Within vdW-DF-C09, trigonal ZrCu$_2$P$_2$ (P-3m1, trigonal) is found to have a DOS near E$_F$ (about ±0.2 eV) of 0.141 states/eV per atom.
tetragonal SnTi$_2$SiO$_8$ (I-4m2, tetragonal) was studied in GGA-PBE, where its orientationally averaged electronic relative permittivity ε$_r$,∞ equals 6.386, its directionally averaged long-wavelength refractive index equals 2.527 and its birefringence (n$_e$ − n$_o$) equals 0.010.
Within GGA-PBE, the (100) surface of SrAl4 (I4/mmm) (8.8 Å film) (remark: doubtful: it includes the strain energy of another functional's geometry) is found to have a specific surface energy of 0.79 J/m^2.
Within GGA-PBE, rhombohedral Au$_3$Na$_2$KSb$_2$ (R3m, rhombohedral) is found to have an atomic volume of 28.9 Å^3/atom.
A (010)-oriented surface of orthorhombic GeSiO$_4$ (P2$_1$2$_1$2, orthorhombic) (7.0 Å thin film) was studied in GGA-PBE, where its calculated band-gap energy equals 2.63 eV.
A two-dimensional (2D) nanosheet of alpha-argentic fluoride (1 layer thick) was studied in LDA, where its DOS near E$_F$ (about ±0.2 eV) equals 0.851 states/eV per atom.
luzonite-type Ga$_3$InP$_4$ was studied in GGA-PBE, where its atomic volume equals 22.2 Å^3/atom.
Within GGA-PBEsol, a (001)-oriented surface of tetragonal NiLaBN (P4/nmm, tetragonal) (22.1 Å thin film) is found to have a DOS near E$_F$ (about ±0.2 eV) of 0.483 states/eV per atom.
Within HSE, Se at the N position (SeN) (site 6 of 8) in monoclinic GeSi$_2$N$_4$ (Pm, monoclinic) (substitution level 1/16) is found to have a calculated max. energy gap near E$_F$ of 1.724 eV, a calculated highest occupied to lowest unoccupied eigenvalue gap of 1.602 eV, a net μ$_{spin}$ per cell of 1 μB and a max. atomic spin moment m$_s$ of 0.091 μB.
A two-dimensional (2D) nanosheet of monoclinic NbAlAs$_2$Br$_2$ (Pm, monoclinic) (thickness of 2 layers) was studied in PBE+D3(BJ), where its cleaving energy equals 0.38 J/m^2.
Within HSEsol, a (100)-oriented surface of tetragonal MgNa$_4$Te$_2$Cl$_2$ (I4/mmm, tetragonal) (8.8 Å thin film) is found to have a calculated lowest direct bandgap of 2.300 eV.
A neutral Al vacancy (VAl) (site 3 of 4) in triclinic BAlSbAs (P1, triclinic) (48-site supercell) was studied in GGA-PBEsol, where its avg. 1NN radial relaxation around the defect (+ outward, − inward) equals -0.327 Å and its largest displacement of a host atom equals 0.515 Å.
ordered InAl0.5Ga0.5ZnO4 (R3m) was studied in GGA-PBE, where its ρ$_{calc}$ equals 5.859 g cm⁻³, its nearest-neighbor distance averaged over all atoms equals 1.986 Å, its cell length a equals 3.323 Å, its c equals 52.02 Å, its mean Ga–neighbor distance (5 nearest neighbors) equals 1.951 Å and its mean Al–neighbor distance (5 nearest neighbors) equals 1.907 Å.
Within r²SCAN, monoclinic AlGa$_3$In$_2$As$_6$ (Cm, monoclinic) is found to have a cell length a of 21.31 Å, a b-axis lattice constant of 4.095 Å, a c of 6.752 Å, a ρ$_{calc}$ of 5.159 g cm⁻³, a nearest-neighbor distance averaged over all atoms of 2.481 Å and a β (conventional cell) of 90.04 degrees.
Within GGA-PBEsol, a (100)-oriented surface of tetragonal tungstia (P4/ncc, tetragonal) (7.9 Å thin film) is found to have an electron affinity χ of 6.64 eV. Experimentally, WO3 (P21/c) has an electron affinity of 6.4 eV.
A film, in (11-20) orientation, of HgCdS$_2$ (approximately 8 Å thick, {110} in cubic notation, with tellurium replacing the outermost sulfur) was studied in GGA-PBE, where its nearest-neighbor distance averaged over all atoms equals 2.578 Å, its thickness t measured between outermost atomic centres equals 7.697 Å and its minimum distance d$_{min}$ from a substitution site to any atom in the rest of the slab equals 2.761 Å.
Within LDA, orthorhombic TiZrSi$_2$ (Pmn2$_1$, orthorhombic) is found to have a DOS near E$_F$ (about ±0.2 eV) of 0.306 states/eV per atom.
A (11-20)-oriented surface of rhombohedral Ca$_2$SeTe (R3m, rhombohedral) (9.5 Å thin film) was studied in rev-vdW-DF2, where its IP equals 5.31 eV.
Within GGA-PBEsol, a (110)-oriented surface of monoclinic Sb$_2$AsS$_2$ (C2/m, monoclinic) (7.3 Å thin film) is found to have an electron affinity χ of 4.23 eV.
Within r²SCAN, a (110)-oriented surface of tetragonal niobium monophosphide (NbP) (I4$_1$md, tetragonal) (5.9 Å thin film) is found to have an electron work function of 3.78 eV.
Within GGA-PBE, the (010) surface of WSiGe (Pmmn) (8.0 Å film) is found to have a DOS near E$_F$ (about ±0.2 eV) of 0.689 states/eV per atom.
Within GGA-PBE, a (110) film of FeAl (about 8 Å thick, with Rh for the outermost Al) is found to have a magnetic moment per atom of 1.42 μ_B/atom.
Within r²SCAN, hexagonal Sc$_7$LuTe (P-6, hexagonal) is found to have an atomic volume of 24.9 Å^3/atom.
hexagonal Rb$_3$B$_2$Ta$_3$O$_{12}$ (P-62m, hexagonal) was studied in SevenNet-l3i5+D3(BJ) (machine-learned potential), where its atomic volume equals 13.6 Å^3/atom.